| Crystal | Symmetry | System | Theory | Calculated E_g [eV] |
|---|---|---|---|---|
| Mg4Cd3O7 | R-3m | - | GGA-PBE | 0.7 |
| HfSnO4 | Pnc2 | - | r²SCAN | 3.8 |
| HfSn3O8 | C2/m | +2.4% biaxial strain in the (001) plane, other dimensions held | HSE06@PBE | 3.2 |
| TiMg | P-6m2 | - | GGA-PBE | 0.0 |
| Ti2Pt2GeSi | R3m | -1% biaxial strain in the (11-20) plane | PBE0 | 2.3 |
| L21 LaCu2In | - | -3% uniaxial strain along [111] | WC | 0.0 |
| Sn2Si6C5Ge3 | P3m1 | - | r²SCAN | 0.0 |
| TiTaO4 | Cmmm | at 10 GPa | GGA-PBEsol | 0.0 |
| Hg4SeTe3 | P-43m | -1.2% uniaxial strain along [111] | LDA | 0.0 |
| Hg5Se2Te3 | R3m | - | SCAN | 0.0 |
| Sn5Ge7 | C2 | +1.5% biaxial strain in the (010) plane | HSE | 0.3 |
| Zn7S2Se5 | R3m | - | r2SCAN+D4 | 1.7 |